Simulation summary

Compound  Space group  System  Method  Result
ZnTi<sub>4</sub>N<sub>2</sub>  Cmcm, orthorhombic  double counting: following, bands: r2scan, kelvin: 600  r²SCAN+DMFT at 600 K  magnetic-ion contribution to the states at the poorer edge of the DMFT gap (0 if there is no gap or a wide band sets it) 0.00 %
Al<sub>7</sub>Ag<sub>4</sub>La<sub>2</sub>Ca  Immm, orthorhombic  -  DFT (r2SCAN)  bulk elastic modulus 76 GPa
Al<sub>2</sub>CaSrSi<sub>2</sub>N<sub>6</sub>  P1, triclinic  -  AFQMC on cohesion (with the RPA's size correction)  AFQMC cohesive energy 5.575 eV/atom; ratio of the correlation contribution to the total cohesive energy 37 %
ZrPt8  I4/mmm  (411) surface  DFT (r2SCAN)  workfunction 5.16 eV